Calculated properties

When Hf on the Zr site (4-fold site) in zirconium germanide Zr$_{3}$Ge$_{2}$ in P4/mbm, tetragonal (1-in-18 replacement) is calculated with r2SCAN+D3(BJ), the N(E) within ~0.4 eV of E$_{F}$ is 0.669 states/eV per atom. When a neutral Sr vacancy (6-fold site) in Sr4HfO6 in R-3c (44-atom cell, from the pure elements) is calculated with r2SCAN+D3(BJ), the E$_{form}$ is 7.3 eV. When a (1 0 0)-oriented Li$_{2}$HgHF$_{6}$ surface in C2/m, monoclinic (d$_{slab}$ = 5.6 Å) is calculated with DFT-PBEsol, the work function φ is 7.8 eV. We ran PET-OMAD-S+D3(BJ) (machine-learned potential) on In$_{4}$AlGa$_{7}$P$_{6}$As$_{6}$ in P1, triclinic and found that its enthalpy of formation is -0.2 eV per atom.